r²SCAN run on Zn4AuP7 [P1, #1], closely spaced dopants finished: shortest Au···Au pair distance d_min = 2.912 Å
vdW-DF2 run on TiMn2Sb [Fm-3m, #225], (110)-oriented surface, 6.4 Å slab (remark: doubtful) finished: net magnetization = 0.77 μB per atom
r2SCAN+D3(BJ)-ATM run on Sc4C3 [I-43d, #220], As replacing C, substituted fraction x = 1/12 (remark: doubtful) finished: total magnetization of the cell = 0.311 μ_B, highest spin magnetic moment among all atomic sites = 0.025 μ_B
r²SCAN run on Ga6Al2P5Sb3 [R3m, #160], neutral P on the Al site (site 2 of 2), 48-site supercell finished: mean outward displacement of first-shell atoms from the defect site = 0.065 Å, maximum host-atom displacement Δr_max = 0.274 Å
PET-OMat-S (machine-learned potential) run on KMgAgS2 [P2/c, #13], neutral vacancy on the S sublattice, 40 atoms per supercell, pure elements as reference finished: formation energy E_f = 2.70 eV
HSE run on Mg2Zn2S3Se [Pm], neutral Se-on-S antisite (site 1 of 3), 32-atom cell finished: calculated widest band gap in the vicinity of the Fermi level = 3.395 eV, calculated occupied-unoccupied gap = 3.395 eV
r²SCAN run on Hf4SiN2 [Cmcm, #63], In replacing Si, substituted fraction x = 1/4 finished: density of states within about 0.4 eV of the Fermi energy = 0.364 states/eV per atom
rMS-RPBEl run on CdZn3Se2Te2 [P3m1] (remark: doubtful: the gap is so narrow that the bands may be inverted) finished: electron band mass = 0.08 m₀
GGA-PBEsol run on PtPd2Ag3 [P-3m1, #164] finished: formation energy = -0.01 eV/atom
r²SCAN run on K2YBiS4 [P2/m, #10], neutral Y interstitial, 32-site supercell finished: total magnetization of the cell = 1 μ_B, highest spin magnetic moment among all atomic sites = 0.306 μ_B
LDA (VWN) run on Sc3Zn2Ga [P-3m1], (11-20) surface, 9.3 Å film finished: calculated VBM–CBM gap = 0.00 eV
HSE run on Nb4MoCN4 [P3m1, #156], neutral vacancy on the Nb sublattice (site 1 of 4), 40-site supercell finished: density of states within about 0.4 eV of the Fermi energy = 0.117 states/eV per atom
r²SCAN run on MnFeS3 [P21/m, #11], (010)-oriented surface, 8.1 Å slab finished: calculated VBM–CBM gap = 0.00 eV
r2SCAN+SOC run on In5NAs3Sb [R3m], Se substituting for Sb, 1 in 4 (remark: doubtful: it includes the strain energy of another functional's geometry) finished: ΔE_sub = -1.12 eV
DFT-LDA run on CaAu5GaGe [Imm2, #44] finished: density of states within about 0.4 eV of the Fermi energy = 0.371 states/eV per atom
r2SCAN+rVV10 run on La2FeAlO6 [I4/m, #87], (100)-oriented surface, 10.8 Å slab (remark: not the ground state; doubtful: it includes the strain energy of another functional's geometry) finished: E_surf = 1.45 J/m2
GGA-PBEsol run on CoPt2Cu2 [R-3m, #166], (10-11)-oriented surface, 4.6 Å slab finished: net magnetization = 0.54 μB per atom
r²SCAN run on InGeTe3 [P-31m, #162], 2D sheet, layer number N = 1 (remark: doubtful) finished: directionally averaged hole effective mass (harmonic mean) = 0.276 m₀
MEAM (force field) run on V4Pt [R-3m, #166] finished: GH = 69.48 GPa, VRH Young's modulus = 184.2 GPa, C11 = 285.4 GPa, C12 = 141.0 GPa, C13 = 117.2 GPa, C33 = 264.2 GPa
GGA-PBEsol run on Ba6Pt2Au [P-31m] finished: formation energy = -0.57 eV/atom
rev-vdW-DF2 run on La2Pd2ZnSn [Pmc21] (remark: doubtful: it includes the strain energy of another functional's geometry) finished: formation energy = -0.76 eV/atom
GGA-PBEsol run on Nb2IrCo3 [P63/mmc, #194], (10-10)-oriented surface, 8.2 Å slab finished: density of states within about 0.2 eV of the Fermi energy = 1.280 states/eV per atom
GGA-PBEsol run on WRhNi6 [I4/mmm, #139] finished: V/N = 11.4 A^3/atom
PET-MAD-S 1.6 (machine-learned potential) run on Sc3HfPd4 [R-3m], Nb substituting for Hf, 1 in 4 finished: ΔE_sub = 1.37 eV